First-principles data

AgBC₄N₄ [P-43m] | PBEsol | computed electronic band gap 4.19 eV